compound & space group & functional & remark & formation energy [eV per atom] \\
\hline
LaNbSi$_3$ & P6$_3$/mmc & DFT-HSE06 & doubtful: it includes the strain energy of another functional's geometry & -0.7 \\
Pb$_4$CdSe$_2$Te$_3$ & R3m & MACE-MPA-0 (machine-learned potential) & - & -0.5 \\